DFT results

r2SCAN on r2SCAN+rVV10 geometries predicts that intact adsorbed HNMe2 on adsorbate-free W (110) facet (0.88 nm⁻² coverage) has a post-adsorption work function φ of 3.96 eV.